First-principles data

## Ga5As4Sb (No. 44)
PET-OMat-S (machine-learned potential) results
formation energy per atom: -0.28 eV/atom

## Na2LaScTe4 (P2/m)
GGA-PBEsol results
bulk modulus K: 32 GPa

## Na4LiInO4 (C2)
r²SCAN results
electron effective mass: 0.39 m₀

## Hg6ZnS2Se5 (R3m), +1.12% shear strain between [0001] and [1-100]
r²SCAN results
lowest ω_opt(Γ) (< 0 if imaginary): 13.28 cm^-1